{"compound": "bixbyite In2O3", "space_group": "Ia-3", "system": "Mg on In's site next to N on O's site, charge +1, spin 1/2, on the In site with 6 O at a mean 2.19 Å, about C1 symmetry, nucleus: In with 5 O at 2.12 to 2.24 Å and 1 N at 2.29 Å, 2.29 Å from the atom with the most spin", "method": "PBEsol on HSE06 geometries", "remark": "the sign means little, as η is near 1", "C_Q(¹¹⁵In) [MHz]": 104}